W (No. 229), substitutional S on the W site at the 1/2⟨111⟩ screw dislocation, b = 1/2⟨111⟩, ξ ∥ ⟨111⟩, defect repeated periodically every 8.2 Å along the line
functional: r2SCAN on PBEsol geometries
remark: this method missed its lab check
binding energy to the dislocation (positive = attractive): 1.35 eV

4H-SiC, N–F defect pair (N_C–F_i), 4H polytype, charge +1, spin 1/2, on the quasi-cubic site of C, about Cs symmetry, nucleus: N with 3 Si at 1.79 to 1.91 Å and 1 F at 1.95 Å, part of the defect and with the most spin
functional: r2SCAN on HSE06 geometries
remark: this charge is never the stable one; in a test radical the isotropic part was over 25% off the all-electron value
¹⁴N isotropic hyperfine coupling constant: 51.6 MHz
dipolar hyperfine coupling T of ¹⁴N (A∥ = A_iso + 2T): 34.2 MHz